First-principles data

| Crystal | Space group | System | Functional | Result |
|---|---|---|---|---|
| Y2In2GaN5 | R-3m | -1.5% biaxial strain in the (10-10) plane | CHGNet 0.3.0 (machine-learned potential) | strain energy per atom 1.957 meV atom⁻¹; average of the two in-plane principal stresses (tension taken as positive) -2.052 GPa |
| AgTeO | P1, #1 | biaxially strained by -3% in the (001) plane, cell otherwise fixed | PET-OMAD-S (machine-learned potential) | strain energy per atom 11.10 meV atom⁻¹; average of the two in-plane principal stresses (tension taken as positive) -3.294 GPa |
| L12 AgPt3 | - | [001] axis strained uniaxially by +1.6% | PET-OMat-S (machine-learned potential) | strain energy per atom 1.248 meV atom⁻¹; uniaxial stress σ (positive in tension) 1.614 GPa |
| PbSn2Si5 | P-42m, #111 | [001] axis strained uniaxially by -2.25% | GFN1-xTB (tight binding) | strain energy per atom 2.039 meV atom⁻¹; uniaxial stress σ (positive in tension) -1.041 GPa |